Calculations on a Ga_In center (6-fold site) in CaIn₄MnSe₈ (R3m) (1 in every 8 substituted) with PBEsol+DMFT yield a largest lasting moment of a d shell in the paramagnet of 4.430 μB and a largest instantaneous moment of a d shell of 4.478 μB.

Calculations on Se substituting for Cl (site 1 of 2) in CaHCl2 (P-1) (1 in 20) with SCAN+rVV10 yield a net spin moment of the cell of 1 μB and a largest spin moment on one atom of 0.526 μB.

Calculations on Sc₄Y (I4/mmm) with DFT-HSE06 (remark: doubtful: it includes the strain energy of another functional's geometry) yield a formation energy of 0.1 eV/atom.

Calculations on the (100) surface of IrF4 (Fdd2) (11.7 Å film) with HISS yield an ionization energy of 7.5 eV.

With r2SCAN+SOC, we obtain for Ba₃CaMg (Cmcm) a formation energy of 0.0 eV/atom.

With SevenNet-0 (machine-learned potential), we obtain for Co₆FeNi₆Ru (Amm2) a formation energy of 0.0 eV/atom.

With BEEF-vdW, we obtain for Ba3Hf2MnO9 (P-3m1) a calculated widest gap near the Fermi level of 1.854 eV and a calculated gap between filled and empty levels of 1.854 eV.

Calculations on Au₂Sc₃Zn₄ (C2/m) with DFT-r2SCAN yield a lattice constant a of 9.895 Å, a lattice constant b of 4.407 Å, a lattice constant c of 8.236 Å, a density of 8.300 g/cm³, a mean distance to the nearest neighbour of 2.657 Å and a β of the conventional cell of 118.3 °.

Calculations on a BaInP(110) slab (P4/nmm) (9.6 Å thick) with DFT-HSE06 yield a density of states within about 0.2 eV of the Fermi level of 0.202 states/eV per atom.

With DFT-PBEsol, we obtain for Se substituting for Ge in hexagonal-diamond Ge (P63/mmc) (1 in 48) a calculated gap between filled and empty levels of 0.000 eV.

With DFT-HSE06, we obtain for a Mn_W center in hexagonal tungsten carbide (P6̄m2) (1 in every 18 substituted) a density of states within about 0.4 eV of the Fermi level of 0.092 states/eV per atom.

Calculations on a Nb_Sn center in MgN₈Sc₆Sn (P4̄2m) (1 in every 4 substituted) with DFT-r2SCAN (remark: doubtful) yield a net spin moment of the cell of 0.405 μB and a largest spin moment on one atom of 0.033 μB.

With r2SCAN+D4, we obtain for a Te_P center (site 2 of 2) in KMg₂NaP₂ (P4mm) (1 in every 8 substituted) (remark: doubtful: the moment doesn't fit the electron count, so bands are partly filled on this k-mesh) a net spin moment of the cell of 0.852 μB and a largest spin moment on one atom of 0.061 μB.

With HISS, we obtain for a BaGePd(001) slab (P2₁3) (13.5 Å thick) a work function of 3.0 eV.

Calculations on a (110) surface slab of AuSn (thickness ~15 Å, Ag replacing the outermost Au atoms) with DFT-PBEsol yield a density of states within about 0.2 eV of the Fermi level of 0.451 states/eV per atom.

With PET-OMat-S (machine-learned potential), we obtain for CaYAgAl (F-43m) a lowest optical phonon at the zone centre (negative if imaginary) of 81.16 cm⁻¹.

Calculations on the (10-10) surface of HCoO2 (R-3m) (8.2 Å film) with DFT-r2SCAN yield a surface energy of 2.8 J/m2.

With DFT-r2SCAN, we obtain for a Co₃SiTa₂(101̄0) slab (P6₃/mmc) (12.5 Å thick) a mean distance to the nearest neighbour of 2.449 Å, a distance between the film's outermost nuclei of 11.17 Å and a shortest distance between two atoms of 2.310 Å.

Calculations on a BaGaPt(100) slab (P4/nmm) (9.3 Å thick) with HSE12s yield a work function of 2.8 eV.

With DFT-r2SCAN, we obtain for a neutral v_N center (site 5 of 5) in Al₃B₂N₅ (R3m) (periodic cell with 40 atoms) a net spin moment of the cell of 1 μB and a largest spin moment on one atom of 0.064 μB.

Calculations on an ordered Mg₂In₂.₅Ga₀.₅(100) slab (P1̄) (10.2 Å thick) with r2SCAN+D3(BJ)-ATM yield a surface energy of 0.7 J/m2.

Calculations on an InLa₆Zn(100) slab (I4/mmm) (10.6 Å thick) with DFT-PBEsol yield a work function of 3.0 eV.

Calculations on the (101) surface of Mg4GaSn5 (P4/mmm) (9.9 Å film) with HISS yield a calculated band gap of 0.0 eV.

With SCAN+rVV10, we obtain for a CaGePt(100) slab (Imm2) (4.3 Å thick) (remark: doubtful: it includes the strain energy of another functional's geometry) a surface energy of 1.2 J/m2.